a-SiO2 with 1.4 free OH/nm², one impact of a neutral 25 eV H atom, incidence along the surface normal, lateral distance 0.34 Å to the O atom 0.6 Å below the top and 1.46 Å to the Si atom 1.2 Å below the top, slab temperature 0 K
functional: r2SCAN molecular dynamics
remark: the slab is thin for this impact; one trajectory, not a mean; a learned potential made the glass
kinetic energy of the remaining atoms at the end of the simulation (108 fs): 2.21 eV
change in potential energy ΔU at the end of the trajectory, t = 108 fs: 1.97 eV
energy lost to the surrounding solid (modeled as damping) by the end of the simulation at 108 fs: 0.54 eV